Simulation summary

* δ′-NbN (space group P6₃/mmc, no. 194), point defect Cu_Nb, 1 of 18 replaced: PET-OMat-S (machine-learned potential) energy of substitution 2.91 eV
* monoclinic Ni-Cu-Al compound NiCu₈Al₃ (space group C2, no. 5), point defect Au_Cu (site 5 of 5), 1 of 32 replaced: PET-OMAD-S (machine-learned potential) energy of substitution -0.15 eV
* tetragonal Rb₂KTeH (space group P4/mmm, no. 123), point defect As_Te, 1 of 8 replaced: DFT (PBEsol) energy of substitution 2.82 eV
* orthorhombic K₂VCl₃F (space group Immm, no. 71), point defect Se_Cl (next to 1 V), 1 of 15 replaced: r²SCAN+D3(BJ)-ATM (remark: not the ground state; doubtful: it includes the strain energy of another functional's geometry) energy of substitution 1.94 eV